Computed values

When InGaSb2 (P2/m) is calculated with DFT-r2SCAN, the mean Ga-site bond distance (CN = 6) is 2.909 Å.

When monoclinic Sc₂InGaN₄ (#8) is calculated with DFT-r2SCAN, the mean Ga-site bond distance (CN = 6) is 2.193 Å.